GGA-PBE run on WVS₄ [P6̄m2, no. 187], ε_biax = -3% in the (0001) plane finished: theoretical band gap = 0.00 eV
SevenNet-0 (machine-learned potential) run on RuCo₃Si₈ [R3̄m, no. 166] finished: lowest optical phonon at the zone centre (negative if imaginary) = 57.70 cm⁻¹